DFT results

At the r2SCAN+rVV10 level, a single W adatom on Pt(111) with a quarter monolayer of C (remark: the added element's arrangement is assumed) shows a nearest C neighbor distance in the transition-state geometry of the most favorable hop of 1.97 angstrom, a height above the topmost atom of the clean surface at the saddle point of the lowest-barrier hop of 1.08 angstrom, a Bader charge at the saddle point for the most favorable hop of 1.14 e and a Hirshfeld spin moment (absolute value) of the diffusing adatom at the top of the lowest hopping barrier of 1.73 μ_B.